Computed values

optB88-vdW//rev-vdW-DF2 run on an adlayer of atomic Ni on Al-terminated Ni2Al3(10-11), 1.21 nm² cell (remark: not checked against measurements) finished: ΔE_f per adsorbate at 0.8 nm^-2 vs. Ni(s), mean = -0.13 eV, ΔE_f per adsorbate at 4.1 nm^-2 vs. Ni(s), mean = -0.24 eV, ΔE_f per adsorbate at 6.6 nm^-2 vs. Ni(s), mean = -0.21 eV, ΔE_f per adsorbate at 8.3 nm^-2 vs. Ni(s), mean = -0.20 eV, ΔE_f per adsorbate at 10.8 nm^-2 vs. Ni(s), mean = -0.18 eV, ΔE_f per adsorbate at 12.4 nm^-2 vs. Ni(s), mean = -0.17 eV